Relaxed structures from a DFT study of the recoil ejection of F from the surface of initially bare Mo(100), then modified (added F: 20.2 per nm²)

They can include metastable forms, forms that only their symmetry keeps from distorting, and reference structures, such as a clean host or a free molecule. Many lattices were held, and may come from another functional. Learned potentials proposed many of the starting structures, and made any amorphous part.

A slab (16 F and 56 Mo atoms, net moment 2.1 μB), relaxed in r2SCAN with the first 16 atoms held:
72
Lattice="8.8926 0 0 0 8.8926 0 0 0 27.8" pbc="T T F"
Mo 2.223 0 2
Mo 6.67 0 2
Mo 0 2.223 2
Mo 4.446 2.223 2
Mo 2.223 4.446 2
Mo 6.67 4.446 2
Mo 0 6.67 2
Mo 4.446 6.67 2
Mo 0 0 3.572
Mo 4.446 0 3.572
Mo 2.223 2.223 3.572
Mo 6.67 2.223 3.572
Mo 0 4.446 3.572
Mo 4.446 4.446 3.572
Mo 2.223 6.67 3.572
Mo 6.67 6.67 3.572
Mo 2.218 0.001 5.119
Mo 6.67 0.001 5.138
Mo 4.449 2.217 5.126
Mo 8.892 2.222 5.128
Mo 2.224 4.446 5.133
Mo 6.669 4.445 5.131
Mo 0.001 6.666 5.128
Mo 4.442 6.678 5.125
Mo 4.441 0.008 6.698
Mo 8.887 -0.001 6.7
Mo 2.223 2.225 6.702
Mo 6.663 2.225 6.708
Mo 4.442 4.445 6.672
Mo 8.89 4.45 6.684
Mo 2.221 6.678 6.671
Mo 6.668 6.675 6.679
Mo 2.209 0.026 8.243
Mo 6.676 4.425 8.218
Mo 4.472 6.655 8.234
Mo 4.445 2.232 8.285
Mo 8.867 2.233 8.257
Mo 2.234 4.439 8.271
Mo 8.878 6.667 8.274
Mo 6.672 8.888 8.298
Mo 4.477 4.482 9.731
Mo 2.241 6.684 9.744
Mo 4.448 0.009 9.821
Mo 8.868 0.013 9.809
Mo 2.225 2.255 9.811
Mo 8.875 4.387 9.787
Mo 6.648 6.658 9.764
Mo 6.685 2.193 9.89
Mo 0.072 2.136 11.267
F 5.633 3.59 11.328
F 7.594 5.377 11.294
Mo 4.373 6.747 11.284
Mo 2.148 4.611 11.407
Mo 2.189 8.852 11.392
Mo 6.536 8.815 11.473
Mo 4.424 1.923 11.591
Mo 0.402 6.531 11.551
F 3.064 3.22 12.641
F 7.786 7.495 12.618
F 3.414 5.725 12.731
F 3.489 0.646 12.836
F 1.017 1.13 12.755
F 7.95 3.079 12.816
F 1.568 7.533 12.846
F 5.309 7.705 12.805
F 0.821 5.053 12.997
F 7.15 0.792 13.349
F 5.261 2.359 13.488
Mo 7.008 2.378 14.521
F 6.721 4.157 14.886
F 8.638 2.197 15.416
F 6.165 1.41 15.868
